Calculated properties

Calculations on an O atom (bonded to 1 In, 1 Ga and 1 Zn at 1.80 to 2.10 Å) in amorphous InGaZnO_x (In/Ga/Zn molar ratio 2/1/1) (non-defective cell, melt-quench realization 1) with r²SCAN (remark: such values missed their lab check; a learned potential made the glass) yield a ¹⁷O C_Q of 4.45 MHz and an asymmetry parameter η of the electric field gradient tensor of 0.57.
With r²SCAN with semicore states, we obtain for an O atom (bonded to 2 In and 2 Zn at 1.97 to 2.36 Å) in amorphous InGaZnO_x (In/Ga/Zn molar ratio 2/1/3) (non-defective cell, melt-quench realization 1) (remark: such values missed their lab check; a learned potential made the glass) a ¹⁷O C_Q of 2.59 MHz.
Calculations on an O atom (bonded to 1 Ga and 3 Zn; 2.26 Å from the defect) at an O vacancy holding two H (charge +2; as one H on metal and a hydroxyl; the missing O was bonded to 3 In and 1 Zn; nearest metals In at 2.0 Å, In at 2.3 Å, In at 2.4 Å, Zn at 2.4 Å and Zn at 3.0 Å) in amorphous InGaZnO4 with LAK on r²SCAN geometries (remark: such values missed their lab check; a learned potential made the glass) yield a ¹⁷O C_Q of -2.45 MHz.
Calculations on an O atom (bonded to 3 In; 3.98 Å from the defect) at interstitial H (charge -1; as a hydroxyl; nearest metals In at 2.4 Å, In at 2.4 Å, In at 2.5 Å, In at 2.9 Å and Ga at 3.0 Å) in amorphous In-Ga-Zn oxide (In:Ga:Zn = 4:1:1) with HSE06 on r²SCAN geometries (remark: such values missed their lab check; a learned potential made the glass; metals trap two of the electrons, and in HSE06 such forms are almost never as stable as charge +1; includes a lasting rearrangement of the glass) yield a ¹⁷O C_Q of 4.96 MHz.